Ga2Te (P-1) was studied in r2SCAN+rVV10, where its average volume per atom equals 26.2 Å^3/atom.
HfMnZn₂ (P6₃/mmc) was studied in r²SCAN, where its average volume per atom equals 15.8 Å^3/atom.